Computed values

At the DFT-PBE level, neutral V_Se (site 7 of 7) in ordered WSe1.75Te0.25 [Pm] (relative to the pure elements, supercell of 24 atoms) (remark: doubtful: it includes the strain energy of another functional's geometry) shows a formation enthalpy of 2.8 eV. According to DFT-PBEsol, a neutral Li-on-Na antisite in NaLiAu2Ge2 [Imm2] (24-atom cell, from the pure elements) has a formation enthalpy of -0.3 eV. According to r2SCAN+rVV10, neutral V_Se (6-fold site) in LiAsSe2 [C2/m] (relative to the pure elements, supercell of 32 atoms) has a formation enthalpy of 1.0 eV. At the PET-OMat-S (machine-learned potential) level, neutral V_N (site 1 of 4) in ordered In0.25Ga0.75N [P3m1] (relative to the pure elements, supercell of 32 atoms) shows a formation enthalpy of 0.8 eV. According to PW91, neutral O_i in YLaO3 [P3m1] (relative to the pure elements, supercell of 30 atoms) (remark: doubtful: it includes the strain energy of another functional's geometry) has a formation enthalpy of 0.8 eV. At the SevenNet-0 (machine-learned potential) level, a neutral Si vacancy (site 6 of 9) in SnSi9 [Cm] (30-atom cell, Si-rich) shows a formation enthalpy of 2.3 eV. According to DFT (LDA), neutral Sb_Bi (site 1 of 2) in GeBi2Sb2Te7 [P3m1] (relative to the pure elements, supercell of 36 atoms) has a formation enthalpy of 0.2 eV. At the DFT-PBEsol level, neutral V_Ba in TiBaO3 [Pmm2] (30-atom supercell at +1.5% equibiaxial strain parallel to (100), pure elements as reservoirs) shows a formation enthalpy of 9.1 eV. According to SevenNet-0 (machine-learned potential), neutral F_i in Ge3N4 [I-43d] (in the germanium-rich limit, using a cell of 28 atoms) has a formation enthalpy of 1.3 eV. At the DFT-PBEsol level, neutral V_Zn in C15 Zn2Zr [Fd-3m] (in the zinc-rich limit, using a cell of 24 atoms) shows a formation enthalpy of 1.9 eV. According to PET-OMat-S+D3(BJ) (machine-learned potential), neutral Al_As (site 5 of 5) in AlIn5PAs5 [P1] (relative to the pure elements, supercell of 24 atoms) has a formation enthalpy of 2.2 eV. According to optB86b-vdW, neutral O_i in 2H-Ge (relative to the pure elements, supercell of 36 atoms) (remark: doubtful: it includes the strain energy of another functional's geometry) has a formation enthalpy of -1.3 eV.